{"formula": "gas-phase dissociative electron attachment e⁻ + GaH2(SMe) → GaH2⁻ + SMe", "xc": "ωB97M-V//ωB97X-D3(BJ)", "remark": "not checked against measurements", "thermochemical threshold energy at 0 K [eV]": 2.34}
{"formula": "HNMe2 adsorbed on α-cristobalite SiO2(101) with 2.4 OSiMe3 and 2.4 OH per nm²", "case": "adsorbed as the whole molecule, 0.61 per square nanometre", "xc": "r²SCAN+rVV10", "remark": "distant slab atoms move, so it may depend on the cell's size; one of several forms of this termination", "net Bader charge on the adsorbate [e]": 0.08, "vacuum level shift on adsorption [eV]": -0.32}